{"formula": "β-Si3N4(0001) with 6.0 NH2 and 6.0 NH per nm²", "case": "etch step (*N)2(*NH)Si(OH) + H2O(g) → (*N)2Si(OH)2···*NH2 (H2O adding across the Si-N back bond (to *NH)), 1.50 nm² cell", "xc": "r2SCAN+rVV10", "length of the new silicon–oxygen bond in the reaction product [Å]": 1.76, "length of the new nitrogen–hydrogen bond in the reaction product [Å]": 1.03}
{"formula": "the reaction Mo((CH3)3CNH)N* → Mo((CH3)3CN)N* + H* on Mo/N-terminated β-Mo2N(001)", "xc": "harmonic transition-state theory on RPBE//rev-vdW-DF2", "lg(k_fwd/s⁻¹) at 200 °C": 3.0, "lg(k_fwd/s⁻¹) at 300 °C": 4.8, "lg(k_fwd/s⁻¹) at 400 °C": 6.0}
{"formula": "β-ZrF4(-111)", "case": "reaction Zr* + 4 F* + 2 CH3OH(g) → Zr vacancy + ZrF2(OCH3)2(g) + 2 HF(g) at a top Zr atom (originally bonded to 6 F), 1.80 nm² cell", "xc": "r2SCAN+rVV10", "remark": "this method missed its lab check on which materials etch", "overall reaction energy per atom removed [eV]": 3.58}
{"formula": "N on O's site in amorphous In-Ga oxide (In:Ga = 2:1)", "case": "at an O site originally bonded to In at 2.08 Å, In at 2.14 Å, In at 2.15 Å, In at 2.40 Å", "xc": "HSE06 (relaxed in HSE06)", "remark": "a learned potential made the glass; not checked against measurements, and a related check on crystals missed; one site in one model", "(+/0) level's depth below the conduction band minimum [eV]": 1.24, "(0/-) level's depth below the conduction band minimum [eV]": 0.67, "(+/-) level relative to the valence band maximum [eV]": 1.63, "(+/0) level relative to the valence band maximum [eV]": 1.34, "(0/-) level relative to the valence band maximum [eV]": 1.92}
{"formula": "amorphous In-Ga-Zn oxide (In:Ga:Zn = 2:1:1)", "case": "O atom (neighbours Ga at 1.85 Å (which has 4 O), In at 2.10 Å (5 O), In at 2.17 Å (5 O); 2.63 Å from the defect) at an O vacancy holding one H (charge +1; as H on metal; the missing O was bonded to 2 In and 2 Zn; nearest metals Zn at 1.8 Å, Zn at 2.0 Å, In at 2.3 Å, In at 2.6 Å and Ga at 3.4 Å)", "xc": "LAK on r2SCAN geometries", "remark": "such values missed their lab check; a learned potential made the glass", "¹⁷O C_Q [MHz]": 5.73, "asymmetry ηQ of the quadrupole coupling tensor": 0.48}
{"formula": "electron-impact ion-pair formation from gas-phase ZnCl(NH2) yielding ZnCl⁺ and NH2⁻", "xc": "B2GP-PLYP-D3(BJ)//ωB97X-D3(BJ)", "remark": "not checked against measurements", "thermodynamic energy threshold E_thr at 0 K [eV]": 11.73}
{"formula": "subsurface interstitial O under the Al-terminated θ-CuAl2(001) surface", "case": "the most weakly bound atom of an adsorbed layer of 5.5 O atoms/nm² (4 per cell), with the others left on the surface, most stable site 2.15 to 4.3 Å deep", "xc": "rev-vdW-DF2", "largest atomic displacement in the host lattice caused by all the cell's oxygen atoms together [Å]": 0.66, "substrate deformation energy per supercell caused by all its O atoms [eV]": 0.88}
{"formula": "the gas-phase dissociation AuMe(C2H4)⁻ → AuMe⁻ + C2H4", "xc": "ωB97M-V//ωB97X-D3(BJ)", "remark": "not checked against measurements", "ΔE_diss(0 K) [eV]": 0.75}
{"formula": "InGaZnO4 in the amorphous state", "case": "In atom (bonded to 6 O; 3.23 Å from the defect) at interstitial H (charge -1; as H on metal; nearest metals Zn at 1.6 Å, Zn at 1.7 Å, In at 3.2 Å, In at 3.2 Å and Ga at 3.3 Å)", "xc": "r2SCAN", "remark": "not checked against measurements; a learned potential made the glass; usually not the lowest form at this charge; without the cell's charged background, about 0.2 eV higher per unit of positive charge; with the core hole its sign may differ", "In 1s binding energy shift in the initial-state approximation, relative to the In mean in the pristine film [eV]": -0.11, "initial-state In 1s core-level binding energy shift relative to the same atom in the defect-free structure [eV]": 0.22}
{"formula": "Zr(NMe2)4 adsorbed on dried amorphous SiO2, with strained, exposed Si and 1.4 free OH per nm²", "case": "coverage 0.69 × 10¹⁴ cm⁻², molecular state", "xc": "rev-vdW-DF2//r2SCAN+rVV10", "remark": "the same calculation in r2SCAN+rVV10 missed its lab check; one small patch, and a learned potential made the glass; the surface is metastable, as it has a lower form", "energy of adsorption, negative when adsorption is favorable [eV]": -3.54}
{"formula": "reaction Al(CH3CH(CH2)CH3)2(dmap)* → Al(CH3CH(CH2)CH3)(dmap)* + CH3CH(CH2)CH3* on Al/Ni-terminated NiAl(110)", "case": "dmap: 1-dimethylamino-2-propoxide", "xc": "RPBE//rev-vdW-DF2", "apparent activation barrier, referenced to the gas-phase reactant [eV]": 0.90}
{"formula": "gaseous NbMe⁻", "case": "quartet, anion of: methylniobium", "xc": "ωB97M-V//ωB97X-D3(BJ)", "remark": "a ground state's spin is unsure", "E(sextet) − E(quartet) [eV]": 0.22}
{"formula": "gas-phase dissociative ionization e⁻ + nPr → C2H4 + CH3⁺ + 2 e⁻", "case": "parent molecule: propyl radical", "xc": "PBE0-D3(BJ)//ωB97X-D3(BJ)", "remark": "not checked against measurements", "thermodynamic energy threshold E_thr at 0 K [eV]": 11.17}
{"formula": "pair of neutral Sc and Hg atoms in vacuum", "case": "lowest-energy state found, zero impact parameter, as a function of c.m. collision energy", "xc": "scalar-relativistic r2SCAN", "remark": "not checked against measurements", "r_min at 1000 eV [Å]": 0.642, "r_min at 3000 eV [Å]": 0.4547}
{"formula": "(11-20) surface of α-AlF3", "case": "reaction Al* + 3 F* + CO(g) → Al vacancy + AlF3(CO)(g) at a top Al atom (originally bonded to 5 F), 1.39 nm² surface cell", "xc": "r2SCAN+rVV10", "remark": "not checked against measurements", "overall reaction energy per atom removed [eV]": 3.54}
{"formula": "wurtzite ZnO", "sg": "P63mc", "case": "Cu-N pair (Cu_Zn–N_O), charge +2, spin 1, about Cs symmetry, nucleus: Zn with 4 O at 1.92 to 2.11 Å, 2.72 Å from the atom with the most spin, mean of 2 alike", "xc": "HSE06", "quadrupole coupling constant of ⁶⁷Zn [MHz]": 32.1, "asymmetry of the EFG tensor": 0.18, "site spin magnetisation (Voronoi-cell integration) [electrons]": 0.009, "local s-channel spin population (PAW-sphere projection) [electrons]": 0.001, "integrated p spin density inside the atomic PAW sphere [electrons]": 0.003, "d contribution to the site's PAW-sphere spin magnetisation [electrons]": 0.004}
{"formula": "splitting of surface-bound PO into adsorbed oxygen and phosphorus atoms on Si-terminated NiSi2(111)", "xc": "rev-vdW-DF2", "O-P bond length in the transition state (breaking bond) [Å]": 2.53, "transition-state imaginary-mode wavenumber with immobile slab atoms, sign dropped [cm^-1]": 164, "net QTAIM charge on the adsorbate in the transition state [e]": -1.65, "ZPVE correction to the forward barrier height [eV]": -0.03}
{"formula": "Si(100) (2×1) reconstructed surface with every dimer atom capped by one H", "case": "reaction Si-H* + SiH3Cl → Si-SiH2Cl* + H2, surface cell area 1.18 nm², p = 10 Pa", "xc": "transition-state theory on rev-vdW-DF2//r2SCAN+rVV10", "remark": "this method missed its lab check on sticking probabilities; with estimated vibrations", "log10 of the site-normalized net reaction rate in s⁻¹ at 150 °C, with competing channels neglected": -19.0, "log10 of the site-normalized net reaction rate in s⁻¹ at 250 °C, with competing channels neglected": -15.0, "log10 of the site-normalized net reaction rate in s⁻¹ at 350 °C, with competing channels neglected": -12.3, "log10 of the site-normalized net reaction rate in s⁻¹ at 450 °C, with competing channels neglected": -10.3}
{"formula": "TiO2:Sn (rutile, 1 Sn_Ti in 8 f.u.)", "case": "(110) film coherently strained to MoO2, space group Cm", "xc": "LDA", "remark": "not checked against measurements", "strain energy with respect to the stress-free structure [meV per formula unit]": 200.3, "average in-plane stress (tensile positive) [GPa]": -11.0, "in-plane strain imposed via the basal lattice parameter (positive = tensile) [%]": 5.17, "in-plane misfit strain from the c lattice constant (tensile positive) [%]": -6.60}
{"formula": "the gas-phase dissociative ionization e⁻ + InMe3(NHMe2) → InMe2(NHMe2)⁺ + CH3 + 2 e⁻", "xc": "B2GP-PLYP-D3(BJ)//ωB97X-D3(BJ)", "remark": "not checked against measurements", "thermodynamic energy threshold E_thr at 0 K [eV]": 7.67}
{"formula": "an extra Mo atom in amorphous Al2O3", "case": "charge +3, mean over cells", "xc": "HSE06 on r2SCAN geometries", "remark": "not checked against measurements; a learned potential made the glass; a lower path may be missing", "effective migration barrier over 10 Å, measured from the lowest site [eV]": 4.83}
{"formula": "CoSi2", "sg": "Fm-3m", "case": "vacancy-assisted Mo migration, occupying the Co lattice site, associated with a missing Co atom", "xc": "r2SCAN", "remark": "this method missed its lab check; a structure wasn't relaxed in its final electronic state; an upper bound", "Q at fixed vacancy concentration [eV]": 1.59}
{"formula": "HNMe2 adsorbed on bare Ni(111)", "case": "coverage 1.20 per nm², intact", "xc": "vdW-DF2", "d_min(N_ads-Ni_surf) [Å]": 2.15}
{"formula": "gas-phase reaction BH3(SMe2) → BH3 + Me2S", "xc": "ωB97M(2)//PBE0-D3(BJ)", "remark": "this method missed its lab check", "reaction enthalpy for bond cleavage at 298 K [kJ mol⁻¹]": 108.0}